Computed values

When Na2Ba2(O2)3 (C2/m) is calculated with r2SCAN meta-GGA, the density is 4.53 g/cm³, the signed distance to the hull of all other phases (positive above) is 18 meV atom⁻¹ and the E_coh is 4.04 eV/atom. We ran r2SCAN+rVV10 on Mg(BF4)F (C2/c, no. 15) and found that its density is 2.75 g/cm³, its signed distance to the hull of all other phases (positive above) is 17 meV atom⁻¹ and its E_coh is 5.21 eV/atom.